Computed values

Calculations on Ta-for-Ti substitution at the (131) twin boundary of C54-TiSi<sub>2</sub> (areal solute density 1.37 atoms/nm², lattice parameters ordered a < b < c) with RPBE (remark: not checked against measurements; the solute's site lies off the boundary plane) yield a segregation energy from the same sort of site in bulk TiSi2 (negative if bound) (most stable site) of 0.06 eV.